Computed values

Within PBE, cubic In₄Sb₃N (P4̄3m) is found to have a mass density of 5.799 g/cm3, a mean NN distance of 2.497 Å, an a of 6.216 Å and a mean distance between the antimony site and the 4 closest atoms of 2.854 Å.

Within PBE, tetragonal Ru₂Co₂PtAl₅ (P4mm) (+2.4% axial strain along [001] at fixed cross-section) is found to have a mean NN distance of 2.557 Å, a shortest Pt–neighbor distance in the first coordination shell of 2.672 Å and a longest Pt bond length in the first coordination shell of 3.124 Å.

monoclinic SnGe (P2) was studied in PBEsol, where its average DOS within approximately ±0.4 eV of the Fermi level equals 0.400 states/eV per atom.

tetragonal TaAl (P4/mmm) was studied in revPBE (remark: without LO-TO splitting), where its highest optical phonon frequency at Γ equals 295 cm⁻¹.

trigonal Mn₂BiI (P3m1) was studied in PBE+U, where its largest atomic spin magnetic moment equals 4.523 μ_B.

monoclinic HfTi₃O₈ (P2) was studied in optB88-vdW, where its calculated E_g (direct) equals 2.787 eV.

Within HSE06@PBE, orthorhombic W₂MoO₉ (Cmmm) (-2.25% axial strain along [010] at fixed cross-section) is found to have a calculated band gap of 1.88 eV.

monoclinic Ga₅InP₄As₂ (Cm) was studied in GFN1-xTB (tight binding) (remark: without LO-TO splitting), where its highest optical phonon frequency at Γ equals 346 cm⁻¹.

Within PBEsol, hexagonal Co₂PBi (P6̄m2) (remark: doubtful) is found to have a lattice constant c of 6.491 Å and a mean distance between the bismuth site and the 6 closest atoms of 2.781 Å.

Within PBE, rhombohedral YSc₂In₂N₅ (R3̄m) ((0001)-plane biaxial strain: +1.6%, cell clamped out of plane) is found to have a harmonic average of the effective mass of holes over crystal directions of 0.426 m0.

InAlPSb (Pmm2) (-2% uniaxial strain along [001]) was studied in rSCAN, where its calculated band gap equals 0.70 eV.

Within LDA, monoclinic MoSTe (Cm) (+1.5% [001] uniaxial strain) is found to have a strain energy of 2.055 meV per atom and a uniaxial stress (tension positive) of 2.042 GPa.

Within r2SCAN, orthorhombic HfSnO₄ (Cmmm) (remark: doubtful: it includes the strain energy of another functional's geometry) is found to have an E_f of -2.89 eV per atom.

Within revTPSS, MoCrSb4 (P2/m) (remark: doubtful: it includes the strain energy of another functional's geometry) is found to have an E_f of 0.10 eV per atom.

Within MACE-MPA-0 (machine-learned potential), Mn2FeO3 (P2/m) is found to have a V/N of 11.5 Å³/atom.

trigonal Zn₄S₂SeTe (P3m1) was studied in Stillinger-Weber (force field) (remark: without LO-TO splitting), where its highest optical phonon frequency at Γ equals 446 cm⁻¹.

AlB2-type yttrium diboride (biaxially strained by +2.4% in the (0001) plane) was studied in PBEsol, where its lowest zone-center optical phonon frequency (negative if imaginary) equals 347.3 cm⁻¹.

orthorhombic Ti₃Pt₃Ga₂B (Amm2) was studied in PET-OMat-S (machine-learned potential), where its V/N equals 14.7 Å³/atom.

orthorhombic Fe₂PtPd₃Ni₂ (Pmm2) (biaxially strained by +1.6% in the (001) plane) was studied in PBEsol, where its magnetic moment per atom equals 1.14 μ_B/atom.

trigonal Re₂SSe₂Te (P3m1) was studied in PBE+D3(BJ), where its E_f equals -0.09 eV per atom.

Within PET-MAD-S 1.6 (machine-learned potential), monoclinic hafnium zirconate (P2₁/m) (biaxially strained by -1.5% in the (010) plane) is found to have a strain energy of 5.006 meV per atom and an average in-plane stress (σ_xx + σ_yy)/2 (tensile > 0) of -4.944 GPa.

trigonal In₃Al₃PAs₅ (P3m1) was studied in r2SCAN, where its C33 equals 136.3 GPa, its C44 equals 31.62 GPa, its Hill-averaged Poisson ratio equals 0.273, its empirically predicted hardness H_V equals 5.495 GPa, its polycrystalline longitudinal sound velocity equals 5.050 km s⁻¹ and its transverse acoustic velocity v_T in polycrystalline form equals 2.820 km s⁻¹.

Within LDA, ZrTiMoN3 (P3m1) is found to have an average DOS within approximately ±0.2 eV of the Fermi level of 0.489 states/eV per atom.

Within PET-MAD-S 1.6 (machine-learned potential), B1 carborundum (remark: doubtful: it includes the strain energy of another functional's geometry) is found to have an E_f of 0.46 eV per atom. When SiC (cubic, beta, F-43m) is measured, the formation enthalpy is -65.3 kJ/mol (298.15 K).